crystal, space group, case, functional, remark, CQ(¹⁷O) [MHz], ∫(ρ↑ − ρ↓) dV over the atom's Voronoi cell [electrons]
ferroelectric orthorhombic HfO2, -, "Zr-Ti pair (Zr_Hf–Ti_Hf), charge -1, spin 1/2, about C1 symmetry, nucleus: O with 2 Hf at 2.02 to 2.10 Å and 1 Ti at 2.10 Å, 2.1 Å from the atom with the most spin", r2SCAN on HSE06 geometries, the electron may be partly the host's own, 1.43, 0.007
alpha-Al2O3, R-3c, "Zr-Zn pair (Zr_Al–Zn_Al), charge -1, spin 1/2, about C1 symmetry, nucleus: O with 2 Al at 1.78 to 1.88 Å, 1 Zn at 1.95 Å and 1 Zr at 2.14 Å, 2.14 Å from the atom with the most spin", r2SCAN on HSE06 geometries, -, 2.38, 0.040